{"compound": "Tl2CuSnCl6", "space_group": "Fm-3m", "method": "r2SCAN+rVV10", "heat of formation [eV/atom]": -1.11}